DFT results

Formula & Space group & System & Theory & Remark & Highest phonon wavenumber at q = 0 (without LO–TO splitting) [cm⁻¹] \\
\hline
KInS & P21/m & (001)-plane biaxial strain: +2% & r2SCAN & without LO-TO splitting & 221 \\
SrZrO3 & R-3c & - & PBEsol & without LO-TO splitting & 791 \\
NaMg4Sb3 & P4/mmm & at 2 GPa & HSE06 & without LO-TO splitting & 291 \\
Cs2ZnGeTe4 & I-42m & - & HSE06 & without LO-TO splitting & 239 \\
TiNiCuAl & P-6m2 & - & SevenNet-l3i5 (machine-learned potential) & without LO-TO splitting & 340 \\
CrMo3Ru2 & R-3m & +1.2% biaxial strain in the (11-20) plane & PBEsol & without LO-TO splitting & 388 \\
LiAl2NbO6 & R3 & - & MACE-MPA-0 (machine-learned potential) & without LO-TO splitting & 729 \\
TiNH & F-43m & +1.5% shear deformation between [001] and [110] & PBEsol & without LO-TO splitting & 1187 \\
PbCO2Cl & C2/m & (010)-plane biaxial strain: +2% & r2SCAN & without LO-TO splitting & 1652 \\
ordered Si0.5Ge0.375Sn0.125 & Cm & - & PET-OMAD-S (machine-learned potential) & without LO-TO splitting & 480 \\
RhPt2Sn & P4/mmm & - & HSE06 & without LO-TO splitting & 210 \\
LiHgBr3 & C2/m & - & HSE06+D3(BJ) & without LO-TO splitting & 293 \\